Calculated properties

ScYO3 (space group P3m1, trigonal); PW91; formation energy per atom -3.53 eV per atom
tantalum mononitride (space group P-62m, hexagonal); optB86b-vdW; formation energy per atom -1.37 eV per atom; vs expt.: TaN (phase not stated): formation enthalpy -58.2 kcal/mol (298 K)
stishovite (silicon dioxide); r²SCAN+D3(BJ) (remark: doubtful: it includes the strain energy of another functional's geometry); formation energy per atom -2.86 eV per atom; vs expt.: formation enthalpy -874.4 kJ/mol (stishovite, 298 K)
WSeTe (space group P63mc); DFT (LDA) (remark: doubtful: it includes the strain energy of another functional's geometry); formation energy per atom -0.32 eV per atom
CdNiV3O10 (space group C2/m, monoclinic); PBE+U; formation energy per atom -1.91 eV per atom
Mn2AlC2 (space group Cmmm, orthorhombic); DFT-r2SCAN (remark: doubtful: it includes the strain energy of another functional's geometry); formation energy per atom 0.52 eV per atom
YGaAl2O6 (space group Pm, monoclinic); DFT-PBEsol; formation energy per atom -2.80 eV per atom
GaAlNP (space group P3m1, trigonal); DFT (LDA); formation energy per atom -0.66 eV per atom
VNiCu (space group Imm2); DFT-PBEsol; formation energy per atom -0.09 eV per atom
Zr2AgC (space group P63/mmc, hexagonal); DFT-PBEsol; formation energy per atom -0.50 eV per atom
Ag5InSnSb (space group Pmm2, orthorhombic); DFT (LDA); formation energy per atom 0.07 eV per atom
Ba2TiNbSe6 (space group P-3m1, trigonal); PET-OMAD-S (machine-learned potential); formation energy per atom -1.43 eV per atom
BaFCl (space group P4/nmm); DFT (LDA); formation energy per atom -3.50 eV per atom
Y6ScAlN8 (space group C2/m, monoclinic); RPBE (remark: doubtful: it includes the strain energy of another functional's geometry); formation energy per atom -1.39 eV per atom
zinc metagermanate (space group Cm, monoclinic); SevenNet-l3i5 (machine-learned potential); formation energy per atom -1.42 eV per atom
spinel MgV2O4 (space group Fd-3m); DFT-PBEsol (remark: not the ground state; doubtful: it includes the strain energy of another functional's geometry); formation energy per atom -2.44 eV per atom